Calculated properties

formula	space group	method	remark	result
hexagonal YZnSi	P63/mmc, #194	DFT (r2SCAN)	-	elastic stiffness constant C11 205 GPa; elastic stiffness constant C12 48.6 GPa; elastic stiffness constant C13 53.9 GPa; elastic stiffness constant C33 122 GPa; elastic stiffness constant C44 71.3 GPa
orthorhombic Mg6ZnFeO8	Cmmm, #65	r2SCAN+U	-	elastic stiffness constant C11 344 GPa; elastic stiffness constant C12 65.9 GPa; elastic stiffness constant C13 105 GPa; elastic stiffness constant C22 347 GPa; elastic stiffness constant C23 107 GPa; elastic stiffness constant C33 297 GPa
orthorhombic Ba(NH3)(BH4)2	Pnma, #62	DFT (r2SCAN)	-	elastic stiffness constant C44 9.2 GPa; elastic stiffness constant C55 8.6 GPa; elastic stiffness constant C66 9.7 GPa
cubic BaPdSn	P213, #198	DFT (r2SCAN)	-	elastic stiffness constant C11 69.8 GPa; elastic stiffness constant C12 41.3 GPa; elastic stiffness constant C44 17.5 GPa
monoclinic Sr5N2Se2	C2/m, #12	r2SCAN+rVV10	-	elastic stiffness constant C11 80.4 GPa; elastic stiffness constant C12 40.4 GPa; elastic stiffness constant C13 29.5 GPa; elastic stiffness constant C22 87.6 GPa; elastic stiffness constant C23 48.4 GPa; elastic stiffness constant C33 61.2 GPa
tetragonal ordered CaIn4.5Ga0.5	P4/mmm, #123	DFT (r2SCAN)	-	elastic stiffness constant C11 55.2 GPa; elastic stiffness constant C12 37.7 GPa; elastic stiffness constant C13 33.8 GPa; elastic stiffness constant C33 59.5 GPa; elastic stiffness constant C66 20.6 GPa
orthorhombic ZrTi2N3	Immm, #71	DFT (r2SCAN)	-	elastic stiffness constant C44 144 GPa; elastic stiffness constant C55 212 GPa; elastic stiffness constant C66 153 GPa
monoclinic La3YMg	C2/m, #12	DFT (r2SCAN)	-	elastic stiffness constant C46 -0.9 GPa
BaCaZnSe3	Cmcm	r2SCAN+rVV10	-	elastic stiffness constant C44 0.3 GPa; elastic stiffness constant C55 28.2 GPa; elastic stiffness constant C66 36.1 GPa
ZrTiPd2	P21/m	DFT (r2SCAN)	-	elastic stiffness constant C44 60.5 GPa; elastic stiffness constant C55 54.1 GPa; elastic stiffness constant C66 41.8 GPa; elastic stiffness constant C15 21.3 GPa; elastic stiffness constant C25 13.3 GPa; elastic stiffness constant C35 -32.1 GPa
monoclinic Ba8AsN4	C2/m, #12	r2SCAN+rVV10	-	elastic stiffness constant C11 43.5 GPa; elastic stiffness constant C12 26.9 GPa; elastic stiffness constant C13 13.3 GPa; elastic stiffness constant C22 48.4 GPa; elastic stiffness constant C23 10.6 GPa; elastic stiffness constant C33 47.0 GPa
triclinic Sb2F13	P-1, #2	r2SCAN+rVV10	-	elastic stiffness constant C45 -1.6 GPa; elastic stiffness constant C46 0.4 GPa; elastic stiffness constant C56 3.5 GPa
CaLa2O2	I4/mmm	r2SCAN+rVV10	-	elastic stiffness constant C11 85.6 GPa; elastic stiffness constant C12 14.9 GPa; elastic stiffness constant C13 18.2 GPa; elastic stiffness constant C33 30.6 GPa; elastic stiffness constant C44 14.8 GPa; elastic stiffness constant C66 34.3 GPa
monoclinic Ca(OH)I	C2/m, #12	r2SCAN+rVV10	-	elastic stiffness constant C44 6.7 GPa; elastic stiffness constant C55 14.0 GPa; elastic stiffness constant C66 14.5 GPa; elastic stiffness constant C15 0.6 GPa; elastic stiffness constant C25 1.7 GPa; elastic stiffness constant C35 2.0 GPa
Y2RuZn2	Immm	DFT (r2SCAN)	elastically unstable	elastic stiffness constant C44 -9.8 GPa; elastic stiffness constant C55 25.2 GPa; elastic stiffness constant C66 56.1 GPa
Zr2Mn3Ni	R-3m	DFT (r2SCAN)	-	elastic stiffness constant C11 224 GPa; elastic stiffness constant C12 49.3 GPa; elastic stiffness constant C13 52.3 GPa; elastic stiffness constant C33 225 GPa; elastic stiffness constant C44 77.9 GPa; elastic stiffness constant C14 11.1 GPa
FeP4	C2221	DFT (r2SCAN)	-	elastic stiffness constant C44 83.1 GPa; elastic stiffness constant C55 116 GPa; elastic stiffness constant C66 185 GPa
orthorhombic LaYIn3	Cmcm, #63	DFT (r2SCAN)	-	elastic stiffness constant C44 39.5 GPa; elastic stiffness constant C55 55.5 GPa; elastic stiffness constant C66 34.5 GPa
TiCoZnAl	F-43m	DFT (r2SCAN)	-	elastic stiffness constant C11 184 GPa; elastic stiffness constant C12 117 GPa; elastic stiffness constant C44 110 GPa
orthorhombic VRhPd	Cmcm, #63	DFT (r2SCAN)	-	elastic stiffness constant C44 37.3 GPa; elastic stiffness constant C55 94.5 GPa; elastic stiffness constant C66 93.8 GPa
orthorhombic Mn2CuSn2	Pmma, #51	DFT (r2SCAN)	-	elastic stiffness constant C44 39.6 GPa; elastic stiffness constant C55 19.9 GPa; elastic stiffness constant C66 51.5 GPa
orthorhombic Ti6NbZn5	Cmmm, #65	DFT (r2SCAN)	-	elastic stiffness constant C11 222 GPa; elastic stiffness constant C12 41.3 GPa; elastic stiffness constant C13 110 GPa; elastic stiffness constant C22 220 GPa; elastic stiffness constant C23 101 GPa; elastic stiffness constant C33 149 GPa
NaAu(CN3S2)2·3H2O	P-1	r2SCAN+rVV10	-	elastic stiffness constant C45 0.3 GPa; elastic stiffness constant C46 0.2 GPa; elastic stiffness constant C56 2.2 GPa
Pd2PtCu6	C2/m	DFT (r2SCAN)	-	elastic stiffness constant C46 7.1 GPa